Relaxed structures from a DFT study of the gas-phase protolysis MoHCp2(OH) + H2O → MoCp2(OH)2 + H2

They can include metastable forms and fragments. Learned potentials proposed many of the starting structures.

A free molecule (10 C, 12 H, 1 Mo and 2 O atoms, singlet), relaxed in ωB97X-D3(BJ):
25
pbc="F F F"
Mo 0.247 0.092 0.121
C -1.59 0.884 1.232
H -2.007 0.387 2.105
C -1.927 0.651 -0.141
H -2.693 -0.035 -0.488
C -1.169 1.54 -0.968
H -1.225 1.635 -2.051
C -0.414 2.361 -0.084
H 0.334 3.093 -0.381
C -0.67 1.968 1.241
H -0.146 2.338 2.119
C 0.38 -1.431 -1.569
H 0.385 -1.168 -2.624
C 1.522 -1.677 -0.745
H 2.554 -1.466 -1.014
C 1.093 -2.107 0.524
H 1.737 -2.254 1.387
C -0.321 -2.115 0.549
H -0.949 -2.406 1.389
C -0.76 -1.736 -0.764
H -1.786 -1.755 -1.117
O 1.361 0.275 1.763
H 2.168 0.712 1.454
O 1.944 1.025 -0.495
H 1.931 1.19 -1.443

The reactants' complex (10 C, 14 H, 1 Mo and 2 O atoms, singlet), relaxed in ωB97X-D3(BJ):
27
pbc="F F F"
Mo -0.113 0.371 -0.1
C 1.305 1.505 1.33
H 1.843 2.407 1.048
C -0.026 1.451 1.86
H -0.656 2.306 2.097
C -0.316 0.072 2.102
H -1.219 -0.311 2.57
C 0.819 -0.721 1.707
H 0.93 -1.802 1.75
C 1.809 0.183 1.268
H 2.759 -0.117 0.832
C -2.234 0.993 -0.489
H -2.689 1.877 -0.047
C -2.226 -0.332 0.048
H -2.688 -0.64 0.982
C -1.586 -1.214 -0.893
H -1.426 -2.285 -0.785
C -1.246 -0.427 -2.016
H -0.665 -0.775 -2.867
C -1.612 0.918 -1.778
H -1.462 1.75 -2.463
H 0.296 1.843 -0.76
O 1.369 -0.254 -1.392
H 1.82 0.486 -1.806
O 2.363 -2.524 -0.349
H 2.806 -3.045 -1.026
H 2.045 -1.715 -0.823
